Computed values

Calculations on a surface O atom (bonded to 2 Hf, and to Cl of the adsorbate; level with the adsorbate-free surface's top heavy atom) beside reacted ClF3 (split into ClF2 (on Hf and O) and F (on Hf)) on hydroxylated monoclinic HfO2(001), with 7.6 bridging OH per nm² (coverage 0.95 per nm²) with r²SCAN on r²SCAN+rVV10 geometries (remark: other products may be lower) yield a ground-state q_Bader(O) of -0.89 e.